Computed values

According to LAK on r²SCAN geometries, an In atom (neighbours O at 2.09, 2.15, 2.21 and 2.32 Å; nearest metal Ga at 3.00 Å; 2.01 Å from the defect) with the most spin in its sphere at an O vacancy (charge +1; the missing O was bonded to 2 In and 1 Ga; nearest metals In at 2.0 Å, In at 2.2 Å, Ga at 2.8 Å, Zn at 3.8 Å and Zn at 4.0 Å) in amorphous InGaZnO4 of low density (5.53 g/cm³) (remark: not checked against measurements; a learned potential made the glass; the isotropic part lacks core polarization; this form is never the stable one in HSE06) has an isotropic ¹¹⁵In hyperfine coupling of 3490 MHz, a principal ¹¹⁵In hyperfine value (smallest in size) of 3403 MHz, a principal ¹¹⁵In hyperfine value (middle in size) of 3409 MHz and a principal ¹¹⁵In hyperfine value (largest in size) of 3657 MHz.